Computed values

With rev-vdW-DF2, we obtain for dissociation of adsorbed CH into C* and H* on Ru(0001) a C-H separation at the saddle point for the dissociating bond of 1.62 Å, an abs(ν_imag) at the TS, rigid slab of 885 1/cm, a Bader charge on the adsorbate in the transition state (net) of -0.60 e and a ΔE_ZPE‡ for the forward reaction of -0.12 eV.